- HfS2 (hafnium disulfide) [#12]: r2SCAN+D3(BJ) (remark: doubtful) CBM effective mass 0.54 m₀
- intermetallic RuRh5Pd2 [#139], neutral vacant rhodium site (Va_Rh) (next to 8 Rh and 4 Ru), 32-atom cell, from the pure elements: r2SCAN+D3(BJ) formation energy E_f 2.41 eV